First-principles data

In₂Ni₂Ba in P4/nmm, tetragonal | DFT-r2SCAN | ρλ figure of merit along the worst transport axis 39.5 ×10⁻¹⁶ Ω m²
Cu₄Ca₃Si₄ in Immm, orthorhombic | DFT-r2SCAN | ρλ figure of merit along the worst transport axis 19.0 ×10⁻¹⁶ Ω m²